Calculated properties

## rhombohedral Sr2N (strontium subnitride) (space group #166)
r2SCAN results
volume: 29.9 Å³ per atom

## Ni2SnBi (space group P-6m2), 1 + 1 superlattice
r2SCAN results
density: 10.26 g/cm³
mean distance to the nearest neighbour: 2.577 Å
lattice constant a: 4.023 Å
lattice constant c: 5.138 Å
mean distance from Bi to its 6 nearest neighbours: 2.671 Å
mean distance from Sn to its 6 nearest neighbours: 2.638 Å

## CrSe2 (chromium diselenide), atomically thin sheet
LDA results
density of states within about 0.2 eV of the Fermi level: 0.884 states/eV per atom
spin polarisation near the Fermi level: 87.79 %
largest spin moment on one atom: 2.287 μB

## GeSb2Te4 (GST124), atomically thin sheet
PBE+D2 results
remark: doubtful
ionization potential: 4.53 eV

## tetragonal Hf2CN (space group #123), superlattice period 3 + 3
vdW-DF-cx results
calculated band gap: 0.00 eV

## tetragonal TiTaRu2 (space group #123)
MACE-MPA-0 (machine-learned potential) results
elastic constant C44: 66.96 GPa
highest zone-centre vibration of the computed cell: 269.2 cm⁻¹

## triclinic In2AlGaP2As2 (space group #1), superlattice period 2 + 2
LDA results
calculated band gap: 0.60 eV

## orthorhombic TiTaSiGe (space group #25)
r2SCAN results
remark: doubtful: it includes the strain energy of another functional's geometry
formation energy: -0.31 eV per atom

## monoclinic Mo2W2S4Se3Te (space group #6), superlattice period 1 + 1
PET-OMAD-S+D3(BJ) (machine-learned potential) results
shear modulus (Hill average): 47.25 GPa
Young's modulus (Hill average): 117.5 GPa
highest zone-centre vibration of the computed cell: 417.1 cm⁻¹
Poisson's ratio (Hill average): 0.244

## monoclinic BaNi2As2 (space group #12)
PET-OMat-S (machine-learned potential) results
volume: 20.4 Å³ per atom

## monoclinic InAlGaN2Sb (space group #8), superlattice period 1 + 1
PBE+D3(BJ) results
calculated band gap: 0.00 eV

## monoclinic In2GaAlSb4 (space group #6)
PET-OMat-S (machine-learned potential) results
shear modulus (Hill average): 21.38 GPa
Young's modulus (Hill average): 54.57 GPa
highest zone-centre vibration of the computed cell: 282.4 cm⁻¹